Computed values

At the r2SCAN+rVV10 level, a free-standing (111) film of 3 cation layers cut from polar orthorhombic (Pca21) HfO2 (polar axis c, in-plane lattice relaxed, with areas as cut, bare) (remark: not checked against measurements) shows a ⟨M–O⟩ bond length of 2-coordinated O at the positive polar (P⁺) termination of 2.01 Å, an average Bader charge of 2-fold coordinated O on the positive polar surface of -1.29 e, a ⟨M–O⟩ bond length of 3-coordinated O at the positive polar (P⁺) termination of 2.14 Å, an average Bader charge of 3-fold coordinated O on the positive polar surface of -1.34 e, a ⟨M–O⟩ bond length of 4-coordinated O at the positive polar (P⁺) termination of 2.16 Å and an average Bader charge of 4-fold coordinated O on the positive polar surface of -1.33 e.
At the r2SCAN+rVV10 level, an M-phase (P21/c) Hf₀.₅Zr₀.₅O₂ (111) film with 5 layers of metal ions and vacuum on both sides (alternating Hf/Zr layers, coverage of 2 H₂O per 49 Å² surface cell on each side) (remark: not checked against measurements; sensitive to the arrangement of H) shows a mean d(M–O_2c) on the lower-E_vac face of 2.07 Å, a Bader charge averaged over O sites bound to 2 cations on the face of lower vacuum level of -1.32 e, a mean d(M–O_3c) on the lower-E_vac face of 2.13 Å, a Bader charge averaged over O sites bound to 3 cations on the face of lower vacuum level of -1.32 e, a mean d(M–O_4c) on the lower-E_vac face of 2.20 Å and a Bader charge averaged over O sites bound to 4 cations on the face of lower vacuum level of -1.35 e.
At the r2SCAN+rVV10 level, an M-phase (P21/c) ZrO₂ (011) film with 6 layers of metal ions and vacuum on both sides (clean surface) (remark: not checked against measurements) shows an average bond length d_avg of surface O coordinated to 2 metal atoms of 1.98 Å, a mean Bader charge qB of μ_2-O at the surface of -1.21 e, an average bond length d_avg of surface O coordinated to 3 metal atoms of 2.13 Å and a mean Bader charge qB of μ_3-O at the surface of -1.33 e.